DFT results

Task: estimate the r2SCAN ΔSCF on r2SCAN+rVV10 geometries result for a P atom (bonded to 3 H, and to Zr of the surface) of intact adsorbed PH3 on hydroxylated monoclinic ZrO2(-111), with 4.5 bridging OH per nm² (coverage 0.75 per nm²) (remark: not checked against measurements).
Answer: shift in P 2p3/2 core ionisation energy relative to phosphorus attached to 3 H in PH3 gas -0.86 eV, initial-state contribution to the P 2p3/2 core-level shift relative to P bonded to 3 H in gas-phase PH3 0.69 eV and electronic relaxation part of the phosphorus 2p3/2 XPS shift, referenced to P attached to 3 H in PH3 vapour -1.55 eV

Task: estimate the r2SCAN with a full core hole result for an O atom (neighbours Ga at 1.85 Å (which has 4 O), Zn at 1.92 Å (4 O), Zn at 2.04 Å (5 O)) in a-Ga-Zn-O (cation ratio Ga:Zn = 1:1) (non-defective cell, melt-quench realization 2, spectrum broadened by 1 eV, photon energies calibrated using the experimental ZnO peak) (remark: not checked against measurements; a learned potential made the glass).
Answer: oxygen K-edge photoabsorption cross section at peak 1 of 4 1.08 Mb, maximum cross-section σ_max of O K-edge absorption peak 2 of 4 0.54 Mb, O K-edge XANES peak cross-section (peak 3 of 4) 0.52 Mb and O K-edge absorption cross section at the 4th of 4 peaks 0.43 Mb